First-principles data

DFT (LDA) predicts that a 2D form of monoclinic copper titanium telluride Cu₂TiTe₃ (P2₁/m) (2 ML) has a calculated band gap of 0.00 eV.

r2SCAN+rVV10 gives rhombohedral Sc-Pd-Ag compound Sc₄Pd₂Ag (R3̄m) a calculated band gap of 0.00 eV.

DFT-HSE06 predicts that CaCuSn (P4/nmm) has a density of states within about 0.2 eV of the Fermi energy of 0.394 states/eV per atom.

HSE06+D3(BJ) gives W2Mo3S4Se6 (Cm) (remark: doubtful: the k-points may have missed a band edge, or a crossing of bands) a calculated lowest direct band-gap energy E_dir of 2.063 eV.

DFT-HSE06 predicts that Na2AgSbBr6 (R3) has a calculated largest energy gap near the Fermi level of 2.741 eV and a calculated E_LUMO − E_HOMO of 2.741 eV.

DFT (LDA) predicts that Cd substituting for Al (12-fold site) in Mn3CoAl4 (P4/mmm) (1 in 16) (remark: doubtful: it includes the strain energy of another functional's geometry) has an energy of substitution of 1.75 eV.

DFT-r2SCAN gives the hexagonal Mg-Fe compound MgFe₂ (101̄0) surface (P6₃/mmc) (t_film = 4.1 Å) a surface energy per unit area of 1.44 J/m2.

PBEsol+D3 gives the (112̄0) facet of rhombohedral cesium hexafluoroaurate(V) (CsAuF₆) (R3̄m) (t_film = 12.1 Å) an E_vac − E_CBM of 6.70 eV.